Simulation summary

rhombohedral Cu<sub>2</sub>MoBr<sub>6</sub> [R-3, No. 148], (0001) in-plane biaxial strain of +2.4% by r2SCAN+D3(BJ) => min. optical phonon freq. at Γ (imag. as negative) 44.33 cm⁻¹
D022 MoNi3 [I4/mmm] by EAM (force field) => min. optical phonon freq. at Γ (imag. as negative) 139.5 cm⁻¹